1. aluminum nitride, manganese-on-aluminum substitution (Mn_{Al}), orientation-averaged, defect charge +2, spin moment 2 μB, concentration 1·10²⁰ cm⁻³, neglecting scattering by free electrons and holes: PBEsol (partly with r2SCAN force constants) + T-matrix and Boltzmann transport (remark: the same calculation in r2SCAN missed its lab check on dopants that give free carriers; the defect's scattering is probably a little low; leaves out scattering by the defect's spin or reorientation) lattice thermal conductivity (T = 300 K, boundary mean free path Λb = 20 nm) 27.3 W/(m·K), lattice thermal conductivity (T = 300 K, boundary mean free path Λb = 100 nm) 57.4 W/(m·K), lattice thermal conductivity (T = 300 K, boundary mean free path Λb = 1000 nm) 106 W/(m·K)
2. magnesium oxide, potassium-on-magnesium substitution (K_{Mg}), q = -1, n_def = 1 × 10²⁰ cm⁻³, no scattering by free carriers: PBEsol (partly with r2SCAN force constants) + T-matrix and Boltzmann transport (remark: the same calculation in r2SCAN missed its lab check on dopants that give free carriers; the defect's scattering is probably a little low) phonon thermal conductivity at room temperature with defect-induced force-constant changes but no mass difference 44.4 W/(m·K)
3. 4H-silicon carbide, calcium-on-silicon substitution (Ca_{Si}), 4H, site Si_k, q = +1, 2S = 3, no phonon-carrier scattering, directional avg.: HSE06 (partly with r2SCAN force constants) + T-matrix and Boltzmann transport (remark: the same calculation in r2SCAN missed its lab check on dopants that give free carriers; the defect's scattering is probably a little low; leaves out scattering by the defect's spin or reorientation; rough, as it's largely extrapolated to long waves; from a small supercell, whose images affect the defect strongly) κph (T = 300 K, n_def = 1 × 10²¹ cm⁻³) 53.0 W/(m·K)
4. corundum (alumina), molybdenum-on-aluminum substitution (Mo_{Al}), neutral charge state, spin moment 3 μB, orientationally averaged: PBEsol (partly with r2SCAN force constants) + T-matrix and Boltzmann transport (remark: the same calculation in r2SCAN missed its lab check; leaves out scattering by the defect's spin or reorientation) κL at room temperature with 1 × 10¹⁷ defects/cm³ 36.4 W/(m·K), phonon thermal conductivity at room temperature and a defect density of 1 × 10¹⁸ cm⁻³ 36.3 W/(m·K), phonon thermal conductivity at room temperature and a defect density of 1 × 10¹⁹ cm⁻³ 35.1 W/(m·K), κph (T = 300 K, N_def = 1 × 10²⁰ cm⁻³) 28.4 W/(m·K), κph (T = 300 K, n_def = 1 × 10²¹ cm⁻³) 15.1 W/(m·K)
5. bixbyite In2O3 in Ia-3, Cu on In's site, S6-symmetric In site, charge +2, no free-carrier scattering, 1e20 defects/cm³: r2SCAN + T-matrix and Boltzmann transport (remark: this method missed its lab check on dopants that give free carriers; sensitive to a small gap between the defect's levels) lattice thermal conductivity at room temperature with defect scattering from the mass difference only 13.1 W/(m·K)
6. β-Ga2O3 in C2/m, Ca on Ga's site, octahedral Ga site, charge -1, no free-carrier scattering, 1e20 defects/cm³, averaged over directions: r2SCAN + T-matrix and Boltzmann transport (remark: this method missed its lab check on dopants that give free carriers; the defect's scattering is probably a little low) phonon thermal conductivity at room temperature with defect-induced force-constant changes but no mass difference 16.2 W/(m·K)
7. gallium nitride, titanium-on-gallium substitution (Ti_{Ga}), direction-averaged, q = +1, n_def = 1e20 cm⁻³, carrier-phonon scattering not included: PBEsol (partly with r2SCAN force constants) + T-matrix and Boltzmann transport (remark: the same calculation in r2SCAN missed its lab check on dopants that give free carriers; the defect's scattering is probably a little low; from a small supercell, whose images affect the defect strongly) phonon thermal conductivity at room temperature with defect-induced force-constant changes but no mass difference 185 W/(m·K)
8. rhombohedral indium gallium zinc oxide in R3m, No. 160, magnesium-on-gallium substitution (Mg_{Ga}), modeled as ordered, net charge -1 per defect, ignoring phonon scattering by free carriers, mean over all directions: HSE06 (partly with r2SCAN force constants) + T-matrix and Boltzmann transport (remark: the same calculation in r2SCAN missed its lab check on dopants that give free carriers; the defect's scattering is probably a little low; the real, disordered material conducts heat much less well) κL at room temperature with 1 × 10¹⁷ defects/cm³ 25.4 W/(m·K), phonon thermal conductivity at room temperature and a defect density of 1 × 10¹⁸ cm⁻³ 25.4 W/(m·K), phonon thermal conductivity at room temperature and a defect density of 1 × 10¹⁹ cm⁻³ 25.3 W/(m·K), κph (T = 300 K, N_def = 1 × 10²⁰ cm⁻³) 24.4 W/(m·K), κph (T = 300 K, n_def = 1 × 10²¹ cm⁻³) 19.5 W/(m·K)
9. zincblende GeSi, erbium-on-silicon substitution (Er_{Si}), chemically ordered cell, 1E20 defects/cc, each of charge +1, Er relaxes away from the substitutional site, carrier scattering of phonons omitted: r2SCAN + T-matrix and Boltzmann transport (remark: this method missed its lab check on dopants that give free carriers; rough, as its electronic state depends on the k-points; the real, disordered material conducts heat much less well; sensitive to a small gap between the defect's levels) lattice thermal conductivity at room temperature with defect scattering from the mass difference only 45.3 W/(m·K), phonon thermal conductivity at room temperature with defect-induced force-constant changes but no mass difference 32.8 W/(m·K)
10. gallium arsenide, lithium-on-gallium substitution (Li_{Ga}), q = -2, n_def = 1 × 10²⁰ cm⁻³, no scattering by free carriers: HSE06 (partly with r2SCAN force constants) + T-matrix and Boltzmann transport (remark: the same calculation in r2SCAN missed its lab check on dopants that give free carriers; the change in the bonds probably reaches beyond the atoms calculated; from a small supercell, whose images affect the defect strongly) lattice thermal conductivity at room temperature with defect scattering from the mass difference only 37.4 W/(m·K)
11. silicon, ruthenium on a lattice site (Ru_{Si}), neutral charge state, defect density 1×10²⁰ cm⁻³: PBEsol (partly with r2SCAN force constants) + T-matrix and Boltzmann transport (remark: the same calculation in r2SCAN missed its lab check; from a small supercell, whose images affect the defect strongly) lattice thermal conductivity (T = 300 K, boundary mean free path Λb = 20 nm) 11.8 W/(m·K), lattice thermal conductivity (T = 300 K, boundary mean free path Λb = 100 nm) 21.9 W/(m·K), lattice thermal conductivity (T = 300 K, boundary mean free path Λb = 1000 nm) 34.4 W/(m·K)
12. cubic carbon in Fd-3m, No. 227, niobium on a lattice site (Nb_{C}), q = +1, Nb relaxed off-site, no electron–phonon scattering, defect density 1e20 cm⁻³: HSE06 (partly with r2SCAN force constants) + T-matrix and Boltzmann transport (remark: the same calculation in r2SCAN missed its lab check on dopants that give free carriers; from a small supercell, whose images affect the defect strongly) lattice thermal conductivity at room temperature with defect scattering from the mass difference only 606 W/(m·K), phonon thermal conductivity at room temperature with defect-induced force-constant changes but no mass difference 862 W/(m·K)